Computed values

When Sr₄Mg₄GaSiSn₂ (No. 6) is calculated with r²SCAN+rVV10 (remark: doubtful), the energy of mixing from Sr2Mg2SiSn and Sr2Mg2GaSn in the P21/m structure is -1.845 meV/atom. When the neutral point defect Mg_Ni in MgNi₄As₂ (No. 136) (28-atom cell) is calculated with r²SCAN, the mean outward shift of the defect site's first shell of neighbours is 0.076 Å and the largest shift of a host atom is 0.144 Å. When a (112̄0)-oriented surface of ordered Hf₀.₇₅Ti₀.₂₅P (No. 156) (3.6 Å film) is calculated with PBEsol, the work function is 4.62 eV. We ran r²SCAN+D3(BJ) on the point defect Br_P in wurtzite boron monophosphide (No. 186) (12.5% Br) (remark: doubtful: the cells may differ in a second way, such as a distortion that only some of them made, so their differences needn't come from the stated change) and found that its calculated widest gap near the Fermi level is 1.818 eV and its calculated gap between filled and empty levels is 1.818 eV. Experiment gives undoped BP (F-43m) a band gap of 2.0 eV (298 K). We ran BLYP+D3 on the neutral point defect V_Sn in Zn₂SnSiN₄ (No. 82) (40-atom cell) (remark: doubtful: the run may have ended in a false, metastable or unconverged electronic or spin state) and found that its net spin moment of the cell is 0.001 μB and its largest spin moment on one atom is 0.001 μB. We ran r²SCAN on VCo5Cu2 (I4/mmm) (remark: doubtful) and found that its density of states within about 0.4 eV of the Fermi level is 0.774 states/eV per atom, its spin polarisation near the Fermi level is -55.68 % and its largest spin moment on one atom is 1.703 μB. We ran r²SCAN on Zn substituting for Ni in GdNi2O4 (I41/a) (1 in 8) and found that its density of states within about 0.4 eV of the Fermi level is 0.397 states/eV per atom, its spin polarisation near the Fermi level is -58.65 %, its net spin moment of the cell is 32 μB and its largest spin moment on one atom is 6.753 μB. We ran optB88-vdW on the point defect Cu_Mg in hexagonal magnesium diboride (12.5% Cu) and found that its density of states within about 0.4 eV of the Fermi level is 0.218 states/eV per atom. When the neutral point defect V_La in LaYAgAl (No. 216) (32-atom cell) is calculated with revTPSS, the density of states within about 0.4 eV of the Fermi level is 0.920 states/eV per atom. We ran HSE12s on Ca₂Mg₂₅Sc₁₈Ru₉ (No. 6) (far pair) and found that its density of states within about 0.4 eV of the Fermi level is 0.356 states/eV per atom. We ran PBEsol on the neutral point defect V_Sn in YAl₄Sn (No. 216) (48-atom cell, from the pure elements) and found that its defect formation energy is 1.39 eV. We ran mBEEF on BaCaMg₄Au₆ (No. 139) and found that its calculated band gap is 0.00 eV.